First-principles data

| Crystal | Symmetry | Case | Theory | Result |
|---|---|---|---|---|
| Al7PAs6 | R3m, No. 160 | - | PET-MAD-S 1.6 (machine-learned potential) | volume 22.6 Å³/atom |
| Pd2Zn3 | P-3m1 | +3% biaxial strain in the (0001) plane | r2SCAN | lattice constant a 4.350 Å; lattice constant c 5.054 Å; density 8.198 g/cm³; mean distance to the nearest neighbour 2.529 Å; shortest distance from Zn to its first shell of neighbours 2.504 Å; longest distance from Zn to its first shell of neighbours 3.072 Å |